Computed values

| formula | symmetry | case | functional | remark | result |
|---|---|---|---|---|---|
| the gas-phase dissociative electron attachment e⁻ + SnCl3(OSiMe3) → SnCl2(OSiMe3) + Cl⁻ | - | - | ωB97M-V//ωB97X-D3(BJ) | not checked against measurements | thermochemical onset at 0 K 0.05 eV |
| In-Ga-Zn oxide (amorphous, 1:3:2 metal atomic ratio) | - | O atom (bonded to 2 Ga and 2 Zn; 2.92 Å from the defect) at an O vacancy holding two H (charge +2; as one H on metal and a hydroxyl; the missing O was bonded to 1 In, 1 Ga and 2 Zn; nearest metals Ga at 1.7 Å, Zn at 2.1 Å, Zn at 2.3 Å, In at 2.8 Å and Ga at 3.5 Å) | r2SCAN meta-GGA | not checked against measurements; a learned potential made the glass; without the cell's charged background, about 0.2 eV higher per unit of positive charge; with the core hole its sign may differ | O 1s XPS binding energy shift (initial-state approximation) referenced to the mean of all O sites in the defect-free film 0.98 eV; initial-state O 1s core-level binding energy shift relative to the same atom in the defect-free structure 0.04 eV |
| nitrogen substituting for oxygen in amorphous InGaZnO4 | - | O site with Ga–O = 1.89 Å, Zn–O = 2.02 Å and In–O = 2.18 Å before defect formation | HISS | a learned potential made the glass; not checked against measurements, and a related check on crystals missed; a single hole may be bound too weakly; one site in one model | (0/+1) donor level below the conduction band 1.90 eV; (-1/0) acceptor level below the conduction band 1.14 eV; (0/+1) donor level above the valence band 1.50 eV; (-1/0) acceptor level above the valence band 2.25 eV |
| monoclinic HfO2 | P21/c | P on O's site, on the O site with 3 Hf neighbours at a mean 2.08 Å, net spin 0 μB at charge +5 and 1 μB at charge +4, in a metastable form at charge +4 | r2SCAN meta-GGA | it has rearranged away from the named sites; one charge is never the lowest (negative U); the host also self-traps holes; such energies were too low in their lab check | vertical photoionization energy for hole emission from charge state +5 3.47 eV |
| zinc-blende silicon carbide | - | W_C, relaxed off-site W, interstitial–vacancy-like configuration, defect charge +4, excluding scattering by free electrons and holes | r2SCAN + T-matrix and Boltzmann transport | this method missed its lab check on dopants that give free carriers; the defect's scattering is probably a little low; may not be converged in the phonon mesh | 300 K lattice thermal conductivity at a defect density of 1E17 cm-3 498 W/(m K); lattice thermal conductivity (LTC) with 1 × 10^18 defects/cm^3 at T = 300 K 451 W/(m K); lattice thermal conductivity at 300 K for a defect concentration of 1 × 10¹⁹ cm⁻³ 289 W/(m K); kph (300 K, defect conc. 1e20 cm⁻³) 104 W/(m K) |
| benzene adsorbed on bare Si(100), with buckled dimers (p(2×2)) | - | molecularly adsorbed at 0.85 per nm² | HSE06-D3//r2SCAN+rVV10 | the same calculation in r2SCAN+rVV10 missed its lab check | adsorption energy E_ads (negative = exothermic) -1.82 eV |
| gaseous CF3C(O)CH2 | - | - | ωB97M-V//ωB97X-D3(BJ) | not checked against measurements | adiabatic electron affinity 2.55 eV |
| Si• with Ge, O and Si back bonds near the interface of HfO2/SiO2 on Si0.75Ge0.25(001) coherently strained to Si | - | 0.6 Å into the Si0.75Ge0.25 from interface 1, the upper (001) face of Si0.75Ge0.25 against SiO2, total charge 0, reaction: Si• + HF → Si-F + H | r2SCAN + harmonic transition-state theory | one path at one site in one model; the released atom ends up bonded, not free; only H's modes are counted, with one too many at the saddle; no tunnelling; not checked against measurements | hydrogen/deuterium rate ratio of the back reaction at 125 °C 1.1; hydrogen/deuterium rate ratio of the back reaction at 400 °C 1.1 |
| interstitial Rh atom in a-SiC:H with 42% H | - | defect charge 0, energetically preferred site of each cell, arithmetic mean over cells | r2SCAN meta-GGA | this method missed its lab check; the glass is a bond-switching model; charge or spin leaves the guest in some cells | NN distance around Rh 1.69 Å |
| the reaction cyclo[C(CH)CCCHCH]* → CHCCHCHCC* on Si-terminated PtSi(011) (axes b < a < c) | - | - | RPBE//rev-vdW-DF2 | not checked against measurements | energy of reaction with all species adsorbed separately 0.22 eV |
| bare Mo(110) surface | - | Si atom (in F3Si; bonded to 3 F, and to Mo of the surface) of reacted SiF4 (split into F3Si (on Mo) and F (on Mo)), θ = 0.89 nm⁻² | RPBE ΔSCF on r2SCAN+rVV10 geometries | its lab check passed, but had no case like this; other products may be lower | Si 2p3/2 binding energy (referenced to the Fermi level, calibrated to one measured line) 101.74 eV |
| ZrO2 + 18.8 at.% Ti (cation basis), orthorhombic Pbca, antipolar | - | fully relaxed, single Zr26Ti6O64 SQS | DFT (PBEsol) | not checked against measurements | pseudocubic short-axis length 4.958 Å; intermediate pseudocubic lattice parameter 5.022 Å; max(apc, bpc, cpc) 5.194 Å |
| interstitial O2 molecule in amorphous In-Ga-Zn oxide (In:Ga:Zn = 5:1:3) | - | site next to a void, relaxing at q = 0 to triplet O2 with no O–metal bonds | HSE06 hybrid DFT | a learned potential made the glass; not checked against measurements, and a related check on crystals missed; one site in one model | (-1/0) acceptor level below the conduction band 0.40 eV |
| unsupported (010) nanosheet comprising 6 cationic layers of m-ZrO2 (P21/c) | - | H2O uptake: 1 per 27 Å² per face | LDA on r2SCAN+rVV10 geometries | not checked against measurements | excess energy over the bulk monoclinic (P21/c) polymorph and free H2O molecules at 0 K 154.9 meV per cation |
| the gas-phase dissociative electron attachment e⁻ + InMe2(CF3) → InMe2 + CF3⁻ | - | - | B2GP-PLYP-D3(BJ)//ωB97X-D3(BJ) | not checked against measurements | thermochemical onset at 0 K 1.09 eV |
| H-precovered Si0.75Ge0.25(001)-(2×1), reaction site excepted, under −1.0% epitaxial strain to match Si | - | reaction SiHCl3(g) → SiHCl2* + Cl* (dissociative adsorption; SiHCl2 goes to the Ge atom and Cl to the Si atom) at the two atoms of one dimer (bare Si and bare Ge), 2.36 nm² slab cell | ωB97M-V//r2SCAN+rVV10 | not checked against measurements; one random arrangement of the alloy | ΔE_ads before reaction (negative if bound) -0.51 eV; reaction energy from separated reactants to product -2.32 eV |